Calculated properties

compound  space group  method  computed bandgap [eV]
SnHgSeTe  #156  HSE06  0.00